{"formula": "hafnon (HfSiO4)", "case": "Ti_Hf center", "xc": "r2SCAN", "r_min(Ti–O), charge state q = -1 [Å]": 2.13, "off-center displacement of Ti (charge state -1) [Å]": 0.00, "r_min(Ti–O), charge state q = -2 [Å]": 2.12, "off-center displacement of Ti (charge state -2) [Å]": 0.16}
{"formula": "cubic Sc2O3", "sg": "Ia-3", "case": "Ti_Sc center, at the 8a Wyckoff position with 6 O nearest neighbours, average distance 2.12 Å", "xc": "r2SCAN", "r_min(Ti–O), charge state q = -1 [Å]": 2.13, "off-center displacement of Ti (charge state -1) [Å]": 0.00}
{"formula": "wurtzite ZnO", "sg": "P63mc", "case": "Ti on Zn's site", "xc": "DD-RSH-CAM", "r_min(Ti–O), charge state q = +2 [Å]": 1.82, "off-center displacement of Ti (charge state +2) [Å]": 0.01, "r_min(Ti–O), charge state q = +1 [Å]": 1.91, "off-center displacement of Ti (charge state +1) [Å]": 0.06}
{"formula": "monoclinic HfO2", "sg": "P21/c", "case": "Ti_i center", "xc": "DD-RSH-CAM", "r_min(Ti–O), charge state q = +4 [Å]": 1.80, "r_min(Ti–O), charge state q = +3 [Å]": 1.89, "r_min(Ti–O), charge state q = +2 [Å]": 1.92, "r_min(Ti–O), charge state q = +1 [Å]": 2.02, "r_min(Ti–O), charge state q = 0 [Å]": 2.02, "r_min(Ti–O), charge state q = -1 [Å]": 2.05}
{"formula": "α-BeO", "case": "Ti_Be center", "xc": "r2SCAN", "r_min(Ti–O), charge state q = -1 [Å]": 1.98, "off-center displacement of Ti (charge state -1) [Å]": 0.24, "r_min(Ti–O), charge state q = -4 [Å]": 1.93, "off-center displacement of Ti (charge state -4) [Å]": 0.47}
{"formula": "rutile GeO2", "sg": "P42/mnm", "case": "Ti on Ge's site", "xc": "DD-RSH-CAM", "r_min(Ti–O), charge state q = +2 [Å]": 1.80, "off-center displacement of Ti (charge state +2) [Å]": 0.32, "r_min(Ti–O), charge state q = +1 [Å]": 1.80, "off-center displacement of Ti (charge state +1) [Å]": 0.19, "r_min(Ti–O), charge state q = 0 [Å]": 1.92, "off-center displacement of Ti (charge state 0) [Å]": 0.00}